Formula, System, Theory, Remark, Result
gaseous GeMe2(NMe2)⁻, "singlet, anion of: (dimethylamido)dimethylgermanium", ωB97X-D3(BJ), -, Hirshfeld charge on Ge -0.06 e; min. Hirshfeld charge per Me ligand -0.28 e; most positive Hirshfeld ligand charge q(CH3) -0.27 e; sum of Hirshfeld atomic charges in the dimethylamido ligand -0.39 e
"OH-terminated SiO2(101) (α-cristobalite, single silanols, 4.9 OH nm⁻²)", "etch step (*O)2HfF2 + H2O(g) → (*O)HfF2(OH) + *OH (H2O breaking the Hf-O back bond; once the site has reacted with 1 HF; Hf in place of the reacting Si atom; the site also has a dative bond to *OH), 1.63 nm² cell", r2SCAN+rVV10, not checked against measurements, adsorption energy ΔE_ads of the unreacted species (more negative = more strongly bound) -1.05 eV; energy of the product state with respect to the non-interacting reactants -0.12 eV